DFT results

Crystal  Case  Functional  Remark  Zn 1s binding energy shift in the initial-state approximation, relative to the Zn mean in the pristine film [eV]  Zn 1s binding energy shift in the initial-state approximation, relative to the same atom without the defect [eV]
amorphous InGaZnO_x (In/Ga/Zn molar ratio 2/1/2)  Zn atom (bonded to 4 O; 2.98 Å from the defect) at interstitial H (charge +1; as a hydroxyl; nearest metals In at 2.5 Å, In at 2.5 Å, In at 2.7 Å, Zn at 3.0 Å and In at 3.3 Å)  r2SCAN  not checked against measurements; a learned potential made the glass; without the cell's charged background, about 0.2 eV higher per unit of positive charge; with the core hole its sign may differ  0.10  0.04
amorphous In-Ga-Zn oxide (In:Ga:Zn = 1:3:6)  Zn atom (bonded to 4 O; 4.00 Å from the defect) at interstitial H (charge +1; as a hydroxyl; nearest metals Zn at 2.5 Å, Zn at 2.5 Å, Zn at 2.6 Å, Ga at 3.1 Å and In at 3.6 Å)  r2SCAN  not checked against measurements; a learned potential made the glass; includes a lasting rearrangement of the glass; without the cell's charged background, about 0.2 eV higher per unit of positive charge; with the core hole its sign may differ  -0.37  -0.09
amorphous InZnO_x (In/Zn = 1/1)  Zn atom (bonded to 4 O; 3.99 Å from the defect) at interstitial H (charge -1; as a hydroxyl; nearest metals Zn at 2.5 Å, Zn at 2.5 Å, In at 2.6 Å, In at 2.9 Å and In at 3.1 Å)  r2SCAN  not checked against measurements; a learned potential made the glass; it may ionize in a larger cell; metals trap two of the electrons, and in HSE06 such forms are almost never as stable as charge +1; includes a lasting rearrangement of the glass; without the cell's charged background, about 0.2 eV higher per unit of positive charge; with the core hole its sign may differ  0.10  -0.24
amorphous InZnO_x (In/Zn = 5/1)  Zn atom (bonded to 4 O; 3.56 Å from the defect) at an O vacancy (charge +2; the missing O was bonded to 4 In; nearest metals In at 1.8 Å, In at 2.4 Å, In at 2.9 Å, In at 3.0 Å and Zn at 3.2 Å)  r2SCAN  not checked against measurements; a learned potential made the glass; without the cell's charged background, about 0.2 eV higher per unit of positive charge; with the core hole its sign may differ  0.33  0.26
amorphous In-Ga-Zn oxide (In:Ga:Zn = 2:1:3)  Zn atom (bonded to 4 O; to 5 O without the defect; 3.58 Å from the defect) at interstitial H (charge +1; as a hydroxyl; nearest metals Zn at 2.4 Å, Ga at 2.4 Å, In at 2.4 Å, Zn at 2.6 Å and In at 2.7 Å)  r2SCAN  not checked against measurements; a learned potential made the glass; includes a lasting rearrangement of the glass; without the cell's charged background, about 0.2 eV higher per unit of positive charge; with the core hole its sign may differ  0.02  0.30
amorphous Ga-Zn oxide (Ga:Zn = 5:1)  Zn atom (bonded to 4 O and 1 H; to 6 O without the defect; 2.23 Å from the defect) at an O vacancy holding one H (charge -1; as H on metal; the missing O was bonded to 3 Ga and 1 Zn; nearest metals Ga at 1.6 Å, Ga at 1.7 Å, Ga at 2.3 Å, Zn at 2.6 Å and Ga at 3.4 Å)  r2SCAN  not checked against measurements; a learned potential made the glass; metals trap two of the electrons; without the cell's charged background, about 0.2 eV higher per unit of positive charge; with the core hole its sign may differ  0.21  0.22
amorphous InGaZnO4 (cooled at 3 K/ps)  Zn atom (bonded to 4 O; 3.70 Å from the defect) at an O vacancy (charge +2; the missing O was bonded to 2 In, 1 Ga and 1 Zn; nearest metals Zn at 2.3 Å, Ga at 2.3 Å, In at 2.4 Å, In at 2.4 Å and Zn at 3.7 Å)  r2SCAN  not checked against measurements; a learned potential made the glass; without the cell's charged background, about 0.2 eV higher per unit of positive charge; with the core hole its sign may differ  0.12  0.04
amorphous Ga-Zn oxide (Ga:Zn = 1:1)  Zn atom (bonded to 4 O; 3.88 Å from the defect) at an O vacancy (charge +2; the missing O was bonded to 2 Ga and 1 Zn; nearest metals Ga at 2.0 Å, Ga at 2.4 Å, Zn at 2.7 Å, Ga at 3.5 Å and Ga at 3.7 Å)  r2SCAN  not checked against measurements; a learned potential made the glass; without the cell's charged background, about 0.2 eV higher per unit of positive charge; with the core hole its sign may differ  0.39  -0.10
amorphous Ga-Zn oxide (Ga:Zn = 2:1)  Zn atom (with a share of the trapped electrons; neighbours O at 1.99, 2.00 and 2.06 Å; nearest metal Ga at 2.56 Å; 4.32 Å from the defect) at interstitial H (charge -1; as a hydroxyl; nearest metals Ga at 2.4 Å, Ga at 2.4 Å, Ga at 2.7 Å, Zn at 2.8 Å and Ga at 3.1 Å)  r2SCAN  not checked against measurements; a learned potential made the glass; metals trap two of the electrons; includes a lasting rearrangement of the glass; without the cell's charged background, about 0.2 eV higher per unit of positive charge; with the core hole its sign may differ  0.14  0.77
amorphous InGaZnO_x (In/Ga/Zn molar ratio 1/3/2)  Zn atom (neighbours O at 1.96, 2.07 and 2.23 Å; H at 1.56 Å; nearest metal Zn at 2.79 Å; 1.56 Å from the defect) at interstitial H (charge -1; as H on metal; nearest metals Zn at 1.6 Å, Ga at 1.9 Å, Ga at 2.7 Å, Zn at 2.7 Å and Zn at 3.6 Å)  r2SCAN  not checked against measurements; a learned potential made the glass; usually not the lowest form at this charge; without the cell's charged background, about 0.2 eV higher per unit of positive charge; with the core hole its sign may differ  0.55  -0.11
amorphous In-Ga-Zn oxide (In:Ga:Zn = 1:1:2)  Zn atom (bonded to 4 O; 3.39 Å from the defect) at an O vacancy (charge +2; the missing O was bonded to 1 Ga and 3 Zn; nearest metals Zn at 2.1 Å, Zn at 2.3 Å, Ga at 2.9 Å, Zn at 2.9 Å and Zn at 3.4 Å)  r2SCAN  not checked against measurements; a learned potential made the glass; without the cell's charged background, about 0.2 eV higher per unit of positive charge; with the core hole its sign may differ  0.04  -0.14
amorphous In-Zn oxide (In:Zn = 1:5)  Zn atom (bonded to 4 O; 3.73 Å from the defect) at an O vacancy holding one H (charge +1; as H on metal; the missing O was bonded to 4 Zn; nearest metals Zn at 1.9 Å, Zn at 2.0 Å, Zn at 2.0 Å, Zn at 2.6 Å and In at 3.0 Å)  r2SCAN  not checked against measurements; a learned potential made the glass; without the cell's charged background, about 0.2 eV higher per unit of positive charge; with the core hole its sign may differ  -0.06  0.10
amorphous In-Ga-Zn oxide (In:Ga:Zn = 2:3:1)  Zn atom (bonded to 4 O; 2.74 Å from the defect) at an O vacancy holding one H (charge -1; as H on metal; the missing O was bonded to 1 In, 2 Ga and 1 Zn; nearest metals In at 1.6 Å, Ga at 2.0 Å, Ga at 2.1 Å, Zn at 2.7 Å and Ga at 3.5 Å)  r2SCAN  not checked against measurements; a learned potential made the glass; it may ionize in a larger cell; metals trap two of the electrons, and in HSE06 such forms are almost never as stable as charge +1; without the cell's charged background, about 0.2 eV higher per unit of positive charge; with the core hole its sign may differ  0.30  0.28
amorphous InZnO_x (In/Zn = 1/3)  Zn atom (bonded to 4 O; 3.21 Å from the defect) at an O vacancy holding one H (charge +1; as H on metal; the missing O was bonded to 1 In and 3 Zn; nearest metals Zn at 1.7 Å, Zn at 2.2 Å, In at 2.2 Å, Zn at 2.5 Å and Zn at 3.2 Å)  r2SCAN  not checked against measurements; a learned potential made the glass; without the cell's charged background, about 0.2 eV higher per unit of positive charge; with the core hole its sign may differ  0.00  0.04
amorphous InZnO_x (In/Zn = 2/1)  Zn atom (bonded to 4 O; 3.52 Å from the defect) at an O vacancy holding one H (charge +1; as H on metal; the missing O was bonded to 4 In; nearest metals In at 2.1 Å, In at 2.2 Å, In at 2.4 Å, In at 2.8 Å and Zn at 3.7 Å)  r2SCAN  not checked against measurements; a learned potential made the glass; the structure isn't a minimum in HSE06; without the cell's charged background, about 0.2 eV higher per unit of positive charge; with the core hole its sign may differ  0.12  -0.06
amorphous GaZnO_x (Ga/Zn = 1/2)  Zn atom (neighbours O at 1.98 and 2.10 Å; H at 1.56 Å; nearest metal Zn at 2.71 Å; 1.56 Å from the defect) at an O vacancy with one H 2.6 Å away (charge -1; as H on metal; the missing O was bonded to 4 Zn; the metals nearest to the vacant site are Zn at 1.5 Å, Zn at 1.6 Å, Zn at 1.8 Å, Zn at 2.1 Å and Zn at 3.5 Å)  r2SCAN  not checked against measurements; a learned potential made the glass; metals trap two of the electrons, and in HSE06 such forms are almost never as stable as charge +1; without the cell's charged background, about 0.2 eV higher per unit of positive charge; with the core hole its sign may differ  0.70  -0.23
amorphous InGaZnO_x (In/Ga/Zn molar ratio 5/1/3)  Zn atom (bonded to 4 O; 3.93 Å from the defect) at an O vacancy (charge 0; the missing O was bonded to 1 In, 1 Ga and 1 Zn; nearest metals Ga at 1.4 Å, Zn at 1.6 Å, In at 2.1 Å, Zn at 3.3 Å and Zn at 3.4 Å)  r2SCAN  not checked against measurements; a learned potential made the glass; with the core hole its sign may differ  0.13  0.01
amorphous In-Ga-Zn oxide (In:Ga:Zn = 5:1:6)  Zn atom (bonded to 5 O; 2.88 Å from the defect) at an O vacancy (charge +2; the missing O was bonded to 4 Zn; nearest metals Zn at 2.5 Å, Zn at 2.6 Å, Zn at 2.6 Å, Zn at 2.9 Å and Zn at 3.0 Å)  r2SCAN  not checked against measurements; a learned potential made the glass; without the cell's charged background, about 0.2 eV higher per unit of positive charge; with the core hole its sign may differ  0.13  0.05
amorphous InZnO_x (In/Zn = 1/2)  Zn atom (bonded to 3 O; to 4 O without the defect; 3.92 Å from the defect) at an O vacancy holding one H (charge -1; as H on metal; the missing O was bonded to 3 Zn; nearest metals Zn at 1.7 Å, Zn at 1.7 Å, Zn at 2.8 Å, Zn at 3.1 Å and In at 3.1 Å)  r2SCAN  not checked against measurements; a learned potential made the glass; it may ionize in a larger cell; metals trap two of the electrons, and in HSE06 such forms are almost never as stable as charge +1; includes a lasting rearrangement of the glass; without the cell's charged background, about 0.2 eV higher per unit of positive charge; with the core hole its sign may differ  0.58  0.28
amorphous InGaZnO_x (In/Ga/Zn molar ratio 1/1/4)  Zn atom (bonded to 4 O; 3.31 Å from the defect) at interstitial H (charge +1; as a hydroxyl; nearest metals Zn at 2.4 Å, Ga at 2.4 Å, Zn at 2.6 Å, In at 2.7 Å and Ga at 3.3 Å)  r2SCAN  not checked against measurements; a learned potential made the glass; includes a lasting rearrangement of the glass; without the cell's charged background, about 0.2 eV higher per unit of positive charge; with the core hole its sign may differ  -0.17  -0.20
amorphous GaZnO_x (Ga/Zn = 1/5)  Zn atom (bonded to 4 O; 2.48 Å from the defect) at interstitial H (charge +1; as a hydroxyl; nearest metals Zn at 2.5 Å, Zn at 2.5 Å, Zn at 2.6 Å, Zn at 2.8 Å and Zn at 2.9 Å)  r2SCAN  not checked against measurements; a learned potential made the glass; includes a lasting rearrangement of the glass; without the cell's charged background, about 0.2 eV higher per unit of positive charge; with the core hole its sign may differ  -0.03  0.28
amorphous InGaZnO_x (In/Ga/Zn molar ratio 3/1/2)  Zn atom (bonded to 4 O; 2.95 Å from the defect) at interstitial H (charge -1; as H on metal; nearest metals Zn at 1.6 Å, Zn at 1.8 Å, Zn at 3.0 Å, Zn at 3.6 Å and Ga at 3.7 Å)  r2SCAN  not checked against measurements; a learned potential made the glass; usually not the lowest form at this charge; includes a lasting rearrangement of the glass; without the cell's charged background, about 0.2 eV higher per unit of positive charge; with the core hole its sign may differ  0.33  -0.09